Relaxed structures from a DFT study of F on C's site next to vanadium (V, which isn't a vacancy) on Si's site in SiC (P63mc); 4H polytype, on the hexagonal site of C and the quasi-cubic site of Si

They can include metastable forms, forms that only their symmetry keeps from distorting, and reference structures, such as a clean host or a free molecule. Many lattices were held, and may come from another functional. Learned potentials proposed many of the starting structures, and made any amorphous part.

A supercell with the defect (79 C, 1 F, 79 Si and 1 V atoms, charge +1, net moment 3 μB), relaxed in HSE06:
160
Lattice="-6.1558 10.6622 0 7.6948 -2.6655 -10.0772 -12.3116 -5.3311 0" pbc="T T T"
Si 0.002 -5.328 -10.074
Si -4.615 -2.663 -10.075
Si 1.543 -2.665 -10.07
Si -3.07 -0.002 -10.072
Si 0.01 0 -10.071
Si 3.086 0.002 -10.069
Si 1.54 2.667 -10.07
C -6.163 -5.326 -8.193
C -3.078 -5.332 -8.182
C -7.697 -2.665 -8.197
C -4.616 -2.665 -8.184
C -1.539 -2.667 -8.186
C 1.537 -2.666 -8.182
C 4.605 -2.659 -8.194
C -9.24 -0.001 -8.159
C -6.142 0.005 -8.196
C -3.07 0.003 -8.186
C 0.003 0.003 -8.184
C 3.078 0.004 -8.182
C -10.81 2.687 -8.237
C -7.701 2.663 -8.169
C -4.615 2.666 -8.188
C -1.536 2.668 -8.188
C 1.538 2.667 -8.189
C -6.158 5.326 -8.181
C -3.082 5.332 -8.188
C -0.012 5.338 -8.197
Si -9.275 1.794 -7.847
Si -4.629 -6.2 -7.583
Si -3.076 -3.55 -7.556
Si -0.003 -3.554 -7.556
Si -6.158 -3.549 -7.559
Si -7.657 -0.901 -7.555
Si -4.603 -0.89 -7.553
Si -1.533 -0.89 -7.555
Si 1.538 -0.887 -7.555
Si 4.609 -0.884 -7.559
Si -6.138 1.766 -7.555
Si -3.07 1.776 -7.555
Si 0.001 1.775 -7.55
Si 3.077 1.782 -7.554
Si -4.616 4.442 -7.556
Si -1.548 4.442 -7.557
Si -7.696 4.451 -7.551
Si -3.088 7.107 -7.56
Si -0.032 7.107 -7.582
Si 1.498 4.425 -7.544
F -9.703 1.844 -5.985
C -7.701 -6.218 -5.661
C -6.147 -3.56 -5.664
C -3.074 -3.571 -5.661
C -9.231 -3.548 -5.661
C -10.863 -0.936 -5.692
C -7.574 -0.932 -5.701
C -4.576 -0.896 -5.661
C -1.528 -0.9 -5.661
C 1.541 -0.889 -5.66
C -12.363 1.777 -5.673
C -6.081 1.761 -5.664
C -3.05 1.773 -5.662
C 0.001 1.759 -5.659
C -7.691 4.426 -5.653
C -4.617 4.44 -5.66
C -1.56 4.445 -5.662
C -10.78 4.452 -5.678
C -6.159 7.104 -5.66
C -3.098 7.105 -5.663
V -9.193 0.07 -5.1
Si -6.179 -5.308 -5.036
Si -7.687 -2.664 -5.038
Si -4.606 -2.669 -5.038
Si -1.538 -2.67 -5.038
Si -6.111 -0.02 -5.032
Si -3.054 -0.004 -5.039
Si 0.002 -0.006 -5.039
Si 3.073 0.01 -5.04
Si -4.565 2.669 -5.031
Si -1.522 2.665 -5.04
Si 1.532 2.668 -5.041
Si -11.022 2.793 -4.984
Si -9.225 5.328 -5.028
Si -6.141 5.337 -5.03
Si -3.085 5.332 -5.035
Si -0.018 5.309 -5.035
Si -4.625 8 -5.039
Si -1.589 8.004 -5.036
Si -7.475 2.719 -4.924
C -3.072 0 -3.151
C -10.752 2.653 -3.175
C -1.531 2.67 -3.151
C -9.231 -5.328 -3.147
C -10.768 -2.662 -3.148
C -7.689 -2.665 -3.146
C -4.613 -2.668 -3.149
C -12.315 0.003 -3.147
C -9.221 0.012 -3.072
C -6.144 0.001 -3.144
C 0.002 0 -3.147
C -13.852 2.667 -3.148
C -7.657 2.676 -3.085
C -4.601 2.668 -3.143
C -12.309 5.331 -3.149
C -9.231 5.327 -3.148
C -6.149 5.333 -3.142
C -3.077 5.334 -3.146
C -7.694 7.994 -3.149
C -4.615 7.999 -3.148
Si -10.77 -4.435 -2.528
Si -7.694 -4.435 -2.519
Si -12.304 -1.777 -2.519
Si -9.228 -1.769 -2.518
Si -6.151 -1.776 -2.517
Si -3.075 -1.775 -2.522
Si -13.849 0.887 -2.516
Si -10.765 0.865 -2.51
Si -7.683 0.879 -2.494
Si -4.607 0.889 -2.515
Si -1.539 0.894 -2.532
Si -15.392 3.56 -2.521
Si -12.323 3.563 -2.513
Si -9.213 3.561 -2.514
Si -6.119 3.569 -2.485
Si -3.065 3.557 -2.517
Si -10.768 6.224 -2.517
Si -7.688 6.222 -2.516
Si -4.611 6.226 -2.518
Si -6.156 8.885 -2.527
C -10.772 -4.44 -0.627
C -12.307 -1.774 -0.62
C -9.229 -1.782 -0.613
C -6.154 -1.776 -0.619
C -13.848 0.891 -0.622
C -10.775 0.896 -0.615
C -7.68 0.892 -0.602
C -4.616 0.894 -0.62
C -1.552 0.9 -0.639
C -15.387 3.554 -0.619
C -12.301 3.555 -0.627
C -9.229 3.552 -0.625
C -6.14 3.562 -0.603
C -3.074 3.559 -0.623
C -13.844 6.22 -0.618
C -10.768 6.221 -0.623
C -7.692 6.22 -0.622
C -4.615 6.221 -0.618
C -9.235 8.889 -0.627
C -6.157 8.886 -0.626
Si -0.023 0.015 -0.058
Si -10.768 -2.661 -0.003
Si -9.229 0.001 -0.003
Si -3.085 0.003 -0.009
Si -13.842 2.664 -0.005
Si -1.54 2.673 -0.008
Si -15.384 5.336 -0.028
Si -12.303 5.332 -0.001
Si -9.231 5.33 0
Si -3.075 5.33 -0.002
Si -10.773 7.998 -0.002
Si -7.703 7.997 -0.009
Si -4.619 7.989 -0.022

A supercell with the defect (79 C, 1 F, 79 Si and 1 V atoms, charge +1, net moment 1 μB), relaxed in HSE06:
160
Lattice="-6.1558 10.6622 0 7.6948 -2.6655 -10.0772 -12.3116 -5.3311 0" pbc="T T T"
Si -6.153 -5.331 -10.075
Si -4.622 -2.666 -10.067
Si -3.083 0.001 -10.072
Si -0.001 -0.004 -10.074
C -6.15 -5.34 -8.183
C -3.078 -5.334 -8.183
C -7.691 -2.672 -8.194
C -4.618 -2.668 -8.179
C -1.538 -2.666 -8.189
C 1.542 -2.662 -8.189
C 4.622 -2.665 -8.188
C -9.226 -0.007 -8.171
C -6.144 0.004 -8.192
C -3.072 0.003 -8.185
C 0.003 0.001 -8.188
C 3.079 0.002 -8.189
C -10.758 2.657 -8.17
C -7.651 2.688 -8.247
C -4.6 2.676 -8.191
C -1.532 2.667 -8.19
C 1.542 2.662 -8.198
C -6.146 5.337 -8.193
C -3.076 5.335 -8.191
C -0.007 5.334 -8.196
Si -9.182 1.788 -7.844
Si -6.155 -3.56 -7.551
Si -3.077 -3.552 -7.557
Si 0.002 -3.547 -7.564
Si -4.606 -0.891 -7.554
Si -1.536 -0.89 -7.558
Si 1.54 -0.887 -7.558
Si 4.615 -0.889 -7.557
Si -6.122 1.777 -7.584
Si -3.065 1.777 -7.56
Si 0.002 1.774 -7.555
Si 3.079 1.778 -7.557
Si -4.61 4.449 -7.561
Si -1.546 4.441 -7.556
Si 1.506 4.427 -7.557
Si -7.683 4.46 -7.588
Si -3.08 7.11 -7.558
Si -0.012 7.096 -7.554
Si -4.614 -6.218 -7.549
Si -7.657 -0.908 -7.55
F -8.741 1.809 -6.04
C -7.703 -6.221 -5.661
C -9.236 -3.55 -5.664
C -6.151 -3.573 -5.659
C -3.081 -3.57 -5.662
C -10.894 -0.938 -5.699
C -7.614 -0.928 -5.693
C -4.594 -0.893 -5.661
C -1.537 -0.899 -5.663
C 1.537 -0.888 -5.662
C -12.383 1.761 -5.663
C -6.103 1.776 -5.675
C -3.06 1.769 -5.665
C -0.006 1.759 -5.661
C -10.773 4.415 -5.653
C -7.691 4.45 -5.682
C -4.622 4.443 -5.663
C -1.576 4.436 -5.66
C -6.164 7.112 -5.667
C -3.105 7.107 -5.662
V -9.288 0.063 -5.082
Si -6.167 -5.334 -5.033
Si -7.689 -2.661 -5.044
Si -4.618 -2.672 -5.041
Si -1.547 -2.669 -5.04
Si -6.135 -0.023 -5.038
Si -3.064 -0.006 -5.038
Si -0.003 -0.008 -5.04
Si 3.073 0.007 -5.042
Si -4.564 2.67 -5.037
Si -1.531 2.662 -5.038
Si 1.529 2.658 -5.041
Si -7.44 2.794 -4.986
Si -9.244 5.325 -5.031
Si -3.09 5.335 -5.036
Si -0.042 5.314 -5.034
Si -6.136 5.357 -5.04
Si -4.628 8.003 -5.041
Si -1.585 8.004 -5.033
Si -10.962 2.697 -4.927
C -7.697 -2.658 -3.153
C -4.617 -2.667 -3.152
C -6.151 0.002 -3.15
C -7.715 2.651 -3.178
C -4.613 2.664 -3.151
C -9.235 5.326 -3.151
C -6.16 5.329 -3.153
C -7.699 7.992 -3.15
C -9.236 -5.328 -3.149
C -10.777 -2.666 -3.149
C -12.324 0.002 -3.143
C -9.252 0.01 -3.067
C -3.075 -0.001 -3.148
C -0.003 -0.004 -3.148
C -13.864 2.668 -3.143
C -10.809 2.676 -3.082
C -1.539 2.664 -3.147
C -12.315 5.332 -3.148
C -3.084 5.331 -3.146
C -4.625 7.995 -3.15
Si -10.777 -4.438 -2.529
Si -7.693 -4.429 -2.533
Si -12.312 -1.776 -2.517
Si -9.238 -1.773 -2.518
Si -6.156 -1.777 -2.523
Si -3.08 -1.777 -2.522
Si -13.857 0.889 -2.513
Si -10.786 0.883 -2.489
Si -7.699 0.864 -2.512
Si -4.612 0.884 -2.518
Si -1.537 0.888 -2.521
Si -15.399 3.556 -2.525
Si -12.344 3.572 -2.488
Si -9.252 3.56 -2.515
Si -6.139 3.559 -2.514
Si -3.071 3.555 -2.515
Si -10.776 6.223 -2.52
Si -7.698 6.221 -2.519
Si -4.616 6.221 -2.521
Si -6.161 8.884 -2.524
C -10.77 -4.442 -0.629
C -12.311 -1.776 -0.618
C -9.234 -1.783 -0.615
C -6.152 -1.772 -0.627
C -13.853 0.891 -0.618
C -10.786 0.892 -0.599
C -7.688 0.894 -0.619
C -4.612 0.89 -0.624
C -1.536 0.888 -0.618
C -6.158 3.549 -0.63
C -15.391 3.555 -0.627
C -12.32 3.564 -0.604
C -9.231 3.551 -0.626
C -3.074 3.551 -0.622
C -13.832 6.233 -0.643
C -10.766 6.221 -0.626
C -7.693 6.219 -0.627
C -4.617 6.213 -0.623
C -9.233 8.887 -0.627
C -6.156 8.881 -0.623
Si -15.363 5.347 -0.061
Si -10.773 -2.664 -0.003
Si -7.69 -2.658 -0.009
Si -9.237 0 -0.005
Si -6.152 0.003 -0.001
Si -3.079 -0.002 -0.002
Si -0.002 0 -0.027
Si -13.85 2.665 0
Si -4.614 2.662 -0.001
Si -12.304 5.34 -0.003
Si -9.231 5.33 -0.002
Si -6.16 5.327 -0.005
Si -3.075 5.325 0
Si -10.772 7.999 -0.005
Si -7.703 7.995 -0.007
Si -4.617 7.984 -0.025
